crystal; space group; method; remark; energy of mixing from Pd2NiTe6 and Pt2NiTe6 in the P-31m structure [meV/atom]
PdPtNiTe6; P312, #149; LAK; doubtful: it includes the strain energy of another functional's geometry; 2.781